Crystal  Symmetry  System  lab value  Theory  Work function φ [eV]
(11-21) HoPdIn surface  P-62m, hexagonal  top layer 2 Pd, then 2 Ho  -  r2SCAN  3.6
Cr2B (dichromium boride)  Fddd, orthorhombic  (111) surface, top layer Cr, then 2 Cr  Cr2B (Fddd): work function = 2.46 eV (extrapolated to 0 K from linear high-temperature dependence)  r2SCAN  3.8
(001) Sr11Mg2Si10 surface  C2/m, monoclinic  top layer Sr, then Sr and Si  -  r2SCAN  2.4
(10-110) Ti5C4N surface  R-3m, rhombohedral  top layer Ti5C4N, then Ti5C4N  -  r2SCAN  4.0
(001) LiBa3Ru2O9 surface  Cmcm, orthorhombic  top layer Li, then BaO3  -  r2SCAN  3.9
(100) TiNiGe surface  Pnma, orthorhombic  top layer Ti, then Ni  -  r2SCAN  2.9
(10-10) HfCoGa surface  P-62m, hexagonal  top layer HfCoGa, then Ga  -  r2SCAN  4.4
Fe4Pt  I4/m  (110) surface, ending in Fe over Fe and Fe  -  r2SCAN  3.9
(110) LiCa2Si3 surface  Pnnm, orthorhombic  top layer Ca, then Si and Ca  -  r2SCAN  3.2
(103) Ba2NbO4 surface  I4/mmm, tetragonal  top layer O, then Ba  -  r2SCAN  3.1
(11-21) ErIrSn surface  P-62m, hexagonal  top layer IrSn, then Er  -  r2SCAN  4.2
(100) C15 ScAl2 surface  -  top layer Sc, then 2 Al  -  r2SCAN  3.1
(01-15) Y8C3O surface  R-3m, rhombohedral  top layer 2 Y, then CO  -  r2SCAN+rVV10  3.2
(11-21) Y3Rh2AgIn3 surface  P-62m, hexagonal  top layer a half-occupied layer of Ag, then 2 Rh  -  r2SCAN  3.7
(110) full-Heusler Ru2MnSi surface  -  top layer Ru2MnSi, then Ru2MnSi  -  r2SCAN  4.7
ErAu  Pm-3m  (100) surface, ending in half a plane of Au over Er  -  r2SCAN  4.1
(110) TmMn12 surface  I-4m2, tetragonal  top layer TmMn2, then 2 Mn  -  r2SCAN  3.6
(001) Gd2Re3B6 surface  C2/c, monoclinic  top layer Re, then Gd  -  r2SCAN  3.7
(111) Zr6Rh7Al16 surface  Fm-3m, cubic  top layer 3 Al, then Rh4Al2  -  r2SCAN  4.5
Ca2NiAl3  P63/mmc  (10-10) surface, ending in Ca2Al over 2 Al  -  r2SCAN  3.0
(001) Cr4AlB6 MAB phase surface  -  top layer a half-occupied layer of Cr, then AlB6  -  r2SCAN  4.6
(111) Zr2Al3 surface  Fdd2, orthorhombic  top layer ZrAl, then Zr  -  r2SCAN  3.9
(110) Ca5Zn3 surface  I4/mcm, tetragonal  top layer Ca4Zn2, then Zn  -  r2SCAN  3.1
(20-21) hexagonal perovskite barium nickelate surface  -  top layer a half-occupied layer of Ni, then O  -  r2SCAN+U  5.3